According to rev-vdW-DF2, an ordered monolayer of the phosphonic acid C11H25O4P (R-PO(OH)2 → RPO3H* + H*, R = 11-hydroxyundecyl, H* on a surface anion) on bare SnO₂(110) in the rutile structure (2.33 molecules per nm², 1 per cell) (remark: not checked against measurements; sensitive to the slab's thickness; protons moved, so the layer isn't quite the equation's product) has a per-molecule reaction energy ΔE_r (from the uncoated surface and gaseous reactant, ΔE_r < 0 favorable) of -4.56 eV and an energy change per unit area on reaction of the gas with the uncoated surface (negative if energy is released) of -10.6 eV/nm².

At the r2SCAN on HSE06 geometries level, the Zn-N pair (Zn_In–N_O) in bixbyite indium sesquioxide (Ia3̄) (charge +3, spin 1/2, on the In site with 6 O at a mean 2.19 Å, about C1 symmetry, nucleus: In with 5 O at 2.07 to 2.17 Å, 3.69 Å from the atom with the most spin) shows a local spin population from Voronoi analysis of 0.001 electrons.

According to transition-state theory with Eckart tunneling on PBE0-D3(BJ)//ωB97X-D3(BJ), the gas-phase formation of WO₂(NH₂)₂ and HCl from WO₂(NH₂)Cl and NH₃ by protonolysis (remark: the same calculation in ωB97M-V missed its lab check on rates) has a decadic logarithm of the reaction rate constant in cm³ per molecule per second at 100 °C in the high-pressure limit of -20.7, a decadic logarithm of the reaction rate constant in cm³ per molecule per second at 200 °C in the high-pressure limit of -19.2, a decadic logarithm of the reaction rate constant in cm³ per molecule per second at 300 °C in the high-pressure limit of -18.1 and a decadic logarithm of the reaction rate constant in cm³ per molecule per second at 400 °C in the high-pressure limit of -17.4.

According to rev-vdW-DF2, Si(CH₃)(CHCH₂)(ads) → SiCH₃(ads) + CH₂CH(ads) on η2-phase CuAl(001), Al/Cu-terminated, Miller indices referred to axes b < c < a (remark: not checked against measurements) has an energy of reaction with all species adsorbed separately of 0.23 eV.

At the RPBE//r2SCAN+rVV10 level, the reaction O-InMe2* + H2Se → O-InMe(SeH)* + CH4 (co-reactant's ligand exchange; following O-H* + InMe3 → O-InMe2* + CH4; the grafted In is bonded to one O and one OH of the surface) on SiO₂(101) (α-cristobalite, 4.9 single silanols/nm²) (1.63 nm² cell) (remark: not checked against measurements) shows an E_ads before reaction (negative = bound) of -0.09 eV, a reaction energy from separated reactants to separated products of -1.41 eV, a ΔE_rxn (separated reactants → separated products, best site found) of -1.44 eV, an E(adsorbed products before desorption) − E(separated reactants) of -1.23 eV and a ΔE for desorption of the volatile product of -0.17 eV.

According to PBEsol, perovskite BaZrO3 with 1 Mg for Zr and 1 W for Zr in 8 formula units (lowest arrangement found, stress-free, space group C2/m, pseudocubic axes a ≤ b ≤ c) (remark: the same calculation in r2SCAN+rVV10 missed its lab check) has a soft phonon frequency for polarization along a of 56 cm^-1, a soft-mode frequency ω_s in the b direction of 56 cm^-1, a soft-mode frequency along the c axis of 74 cm^-1, a Δε_soft/ε_ion along a of 0.42, a soft-mode fraction of the ionic dielectric constant along b of 0.42 and a fraction of the c-axis ionic permittivity due to the soft mode of 0.12.

According to r2SCAN, Rh impurity in niobium metal (Im3̄m) (remark: this method missed its lab check) has an activation energy for interstitial diffusion at equilibrium, referenced to the most stable site of 3.33 eV.

According to HSE06, the Ca-Al pair (Ca_Ga–Al_Ga) in wurtzite gallium(III) nitride (P6₃mc) (charge +1, spin 1, about C1 symmetry, nucleus: N with 3 Ga at 1.96 to 1.98 Å and 1 Ca at 2.27 Å, with the most spin) has a spin-up minus spin-down p occupation in the atom's PAW sphere of 0.495 electrons.

At the LAK on r2SCAN geometries level, Se-doped 3C-SiC (F-43m) with 3.12% of the C sites substituted (1.5×10²¹ cm⁻³) (periodic array of neutral dopants, at the undoped r2SCAN lattice, no spin-orbit coupling) (remark: the same calculation in HSE06 missed its lab check) shows a rigid-band electron optical effective mass of the undoped host at equal carrier density of 0.419 m_0 and a bare plasma frequency ω_p of the pristine host under rigid-band n-type doping to the same carrier density of 3.15 eV.

At the LAK on r2SCAN geometries level, an In atom (bonded to 5 O; to 6 O without the defect; 3.06 Å from the defect) at an O vacancy with two H 3.9 and 4.1 Å away (charge 0; as two H on metals; the missing O was bonded to 3 Ga; the metals nearest to the vacant site are Ga at 2.1 Å, Ga at 2.1 Å, Ga at 2.8 Å, Ga at 2.9 Å and Ga at 2.9 Å) in amorphous In-Ga-O with In:Ga = 1:5 (remark: such values missed their lab check, which had only other elements; a learned potential made the glass; includes a lasting rearrangement of the glass; the sign means little, as η is near 1) shows a quadrupole coupling constant C_Q of ¹¹⁵In of -173 MHz.

According to r2SCAN on r2SCAN+rVV10 geometries, intact adsorbed SiCl4 on bare monoclinic ZrO2(-111) (coverage 0.75 per nm²) (remark: at best metastable, as a reacted form is lower) has an E_vac(with adsorbate) − E_vac(without adsorbate) of 0.91 eV.

At the r2SCAN level, an O atom (bonded to 1 In, 1 Ga and 1 Zn; 3.31 Å from the defect) at interstitial H (charge -1; as a hydroxyl; nearest metals Ga at 2.3 Å, Ga at 2.4 Å, In at 2.5 Å, Ga at 2.6 Å and In at 2.9 Å) in a-InGaZnO (In:Ga:Zn = 1:2:1) (remark: such values missed their lab check; a learned potential made the glass; metals trap two of the electrons, and in HSE06 such forms are almost never as stable as charge +1; includes a lasting rearrangement of the glass) shows a ¹⁷O quadrupolar coupling constant C_Q of 4.91 MHz and an asymmetry parameter η of the electric field gradient tensor of 0.24.

According to rev-vdW-DF2, the reaction RuOF4* → RuOF3* + F* on Ru(0001) precovered with 7.9 NH per nm² (1.02 nm² cell) (remark: this method missed its lab check on clean surfaces' barriers; the barrier may be too high, as the path starts above the reactants' lowest state; the layer rearranges into a higher form than its reference, and a lower one may exist) has a saddle-point energy with respect to the gaseous reactant of -3.49 eV and a ΔΔE_TS (covered − clean, each vs. gas phase) of 0.87 eV.

At the RPBE//rev-vdW-DF2 level, I loss from SiClI₃* to give SiClI₂* and I* on the Si-terminated (210) facet of HfSi (axis convention b < c < a) (remark: an adsorbate has partly split; a pose with a barely broken bond is lower; it probably has a faster way to split; the top lies below the separated reactants or products) shows a reaction barrier measured from the adsorbed reactant of -0.03 eV.

According to HSE06, Ag substituting for Al in sapphire (aluminium oxide) (charge -1, spin 1/2, about C1 symmetry, nucleus: O with 3 Al at 1.80 to 1.92 Å and 1 Ag at 2.27 Å, 2.27 Å from the atom with the most spin) has an isotropic ¹⁷O hyperfine constant A_iso of -17.3 MHz, an anisotropic ¹⁷O hyperfine coupling constant b (A∥ = a + 2b) of -9.26 MHz, a ¹⁷O quadrupole coupling constant of 2.31 MHz, a η_Q of 0.75, a local spin population from Voronoi analysis of 0.049 electrons and a s-orbital spin population in the atom's PAW sphere of 0.002 electrons.

According to dielectric-dependent r2SCAN hybrid on r2SCAN geometries, interstitial copper at the 30° Shockley partial with an antimony core in gallium(III) antimonide (F4̄3m) (Burgers vector 1/6⟨112⟩, line along ⟨110⟩, glide plane (111), core structure: glide set, with its core atoms paired along the line, one defect per 17.3 Å of line) (remark: the same calculation in r2SCAN missed its lab check in Si; includes the potential of a charged line, which depends on the cell; an electronic state is unsure) has a defect–dislocation binding energy at midgap E_F, q = -1 at the core and q = +1 in the bulk, positive for attraction of 0.92 eV.